{"formula": "amorphous Al2O3 with 7.2 F per nm²", "case": "surface Al atom (bonded to F and 4 O, and to O of the adsorbate; 1.7 Å below the adsorbate-free surface's top heavy atom) beside intact adsorbed EtOH, coverage 0.90 per nm²", "xc": "HSE06 ΔSCF on r2SCAN+rVV10 geometries", "remark": "its lab check passed, but had no case like this; one small patch, and a learned potential made the glass; the surface is metastable, as it has a lower form; its calibration, in a metal, may not carry over", "Al 2p3/2 core ionization energy (relative to the vacuum level of the surface with no adsorbate, calibrated using one experimental peak) [eV]": 81.89}
{"formula": "bare (110) face of RuAl", "case": "surface Al atom (bonded to 6 Ru and 3 Al, and to In of the adsorbate; 0.2 Å below the adsorbate-free surface's top heavy atom) beside intact adsorbed InMe3, coverage 1.00 per nm²", "xc": "RPBE ΔSCF on r2SCAN+rVV10 geometries", "remark": "its lab check passed, but had no case like this; its calibration, in a metal, may not carry over; at best metastable, as a reacted form is lower", "Al 2p3/2 BE (vs. E_F, one-point calibration to experiment) [eV]": 71.66}